Simulation summary

Calculations on Hf2WS2Se4 in P3m1 (+1.2% uniaxial strain along [1-100]) with rev-vdW-DF2 yield a strain energy per atom of 1.058 meV atom⁻¹ and a uniaxial stress σ (positive in tension) of 1.387 GPa.